Computed values

DFT (r2SCAN) predicts that Ba6ZnIn3 (space group P2_1/m) has a net spin moment of 0.1 μB/atom. DFT (r2SCAN) predicts that Ba4RhSn (space group C2/c) has a net spin moment of 0.1 μB/atom. DFT (r2SCAN) gives Ti5AlGe3 (space group P6_3/mcm) a net spin moment of 0.0 μB/atom. r²SCAN+rVV10 predicts that FrAmPo2 (space group R-3m) has a net spin moment of 0.0 μB/atom.